Within HSE06@PBE, a nanosheet of WMo3Se8 is found to have an ionization energy of 5.35 eV. The (11-20) surface of GaAlAs2 (space group P3m1) (10.0 Å film) was studied in DFT-r2SCAN, where its ionization energy equals 5.55 eV.